First-principles data

We ran r2SCAN with semicore states on an O atom (bonded to 1 In and 2 Ga at 1.89 to 2.08 Å) in amorphous InGaZnO4 (defect-free, quenched sample 2) (remark: such values missed their lab check; a learned potential made the glass) and found that its ¹⁷O quadrupolar coupling constant C_Q is 5.18 MHz.